First-principles data

## Cs2PbHf2O6 (space group P21)
r²SCAN results
remark: with most of the surface rearranged
share of the equilibrium shape on its main form of face: 31 %

## Rb2CuVTe2Se2 (space group C2/c)
r2SCAN+rVV10 results
share of the equilibrium shape on its main form of face: 39 %
flatness of the equilibrium shape: 1.26
sphericity of the equilibrium shape: 0.81

## RbSc21Se30 (space group C2/m)
r²SCAN results
share of the equilibrium shape on its main form of face: 77 %
flatness of the equilibrium shape: 6.65
elongation of the equilibrium shape: 1
formation energy of a 5 nm particle: -1.867 eV per atom

## RbHf7N8 (space group P-6m2)
r²SCAN results
share of the equilibrium shape on its main form of face: 73 %

## CsHf8S14Sc17Se28 (space group C2/m)
r2SCAN+rVV10 results
share of the equilibrium shape on its main form of face: 76 %
flatness of the equilibrium shape: 5.68
elongation of the equilibrium shape: 1.21
formation energy of a 5 nm particle: -1.789 eV per atom

## O31Ti16 (space group C2/m)
r²SCAN results
share of the equilibrium shape on its main form of face: 46 %
flatness of the equilibrium shape: 1.1
formation energy of a 5 nm particle: -3.202 eV per atom

## ScZr2N3 (space group Immm)
r²SCAN results
remark: 100% if the elements aren't told apart
share of the equilibrium shape on its main form of face: 67 %

## CsHf4N5O (space group R-3m)
r2SCAN+rVV10 results
share of the equilibrium shape on its main form of face: 65 %
flatness of the equilibrium shape: 4.34
elongation of the equilibrium shape: 1
sphericity of the equilibrium shape: 0.64
formation energy of a 5 nm particle: -1.879 eV per atom

## ordered Rb0.5K0.5Sc9Zr4O2 (space group Pmm2)
r²SCAN results
remark: with most of the surface rearranged
share of the equilibrium shape on its main form of face: 92 %
flatness of the equilibrium shape: 20.03
elongation of the equilibrium shape: 1.05
sphericity of the equilibrium shape: 0.29

## CsLa24O36 (space group C2/m)
r²SCAN results
share of the equilibrium shape on its main form of face: 81 %
flatness of the equilibrium shape: 7.93
elongation of the equilibrium shape: 1.04

## spinel nickel orthogermanate
r2SCAN+U results
share of the equilibrium shape on its main form of face: 42 %
flatness of the equilibrium shape: 1
elongation of the equilibrium shape: 1

## CdHg2Te3 (space group Cc)
r2SCAN+rVV10 results
remark: 100% if the elements aren't told apart
share of the equilibrium shape on its main form of face: 33 %

## ordered K0.5Li0.5NbO2 (space group P-3m1)
r²SCAN results
share of the equilibrium shape on its main form of face: 57 %
elongation of the equilibrium shape: 1
sphericity of the equilibrium shape: 0.76

## Hf5N6Ta (space group C2/m)
r²SCAN results
remark: 100% if the elements aren't told apart
share of the equilibrium shape on its main form of face: 67 %

## ordered Hf0.25Zr0.75C (space group Cmmm)
r²SCAN results
remark: 100% if the elements aren't told apart
share of the equilibrium shape on its main form of face: 67 %

## Ti19GeS36 (space group P-3m1)
r²SCAN results
share of the equilibrium shape on its main form of face: 73 %
flatness of the equilibrium shape: 8.09
elongation of the equilibrium shape: 1
formation energy of a 5 nm particle: -1.449 eV per atom